| compound | symmetry | case | functional | remark | relative change in ideal tensile strength (ITS) compared with the undoped material [%] |
|---|---|---|---|---|---|
| AlN | P63mc, hexagonal | periodically ordered alloy containing 1 C_Al per 8 Al lattice sites, B4 parent lattice, cell formula Al7CN8, cell symmetry P3m1, total charge 0, tensile axis [0001], uniaxial stress conditions | DFT (r2SCAN) | not checked against measurements; the pure host may fail in another way; run without spin, though a magnetic state lies lower at the highest stress; earlier instabilities weren't tested | -41.5 |
| C | Fd-3m, cubic | periodically ordered alloy containing 1 Sn_C per 16 C lattice sites, cell formula C15Sn, SG F-43m, charge 0, tensile axis [111], other σij = 0 | DFT (PBEsol) | not checked against measurements; the pure host may fail in another way; earlier instabilities weren't tested | -79.1 |